Calculated properties

We ran DFT-r2SCAN on an O atom (bonded to 1 In and 2 Ga; 3.82 Å from the defect) at interstitial H (charge +1; as a hydroxyl; nearest metals Ga at 2.3 Å, Zn at 2.5 Å, In at 2.6 Å, Ga at 2.8 Å and Zn at 3.4 Å) in low-density amorphous structure of InGaZnO4 at 5.24 grams per cubic centimetre (remark: such values missed their lab check; a learned potential made the glass; includes a lasting rearrangement of the glass) and found that its ¹⁷O C_Q is 5.67 MHz and its electric field gradient asymmetry parameter is 0.75.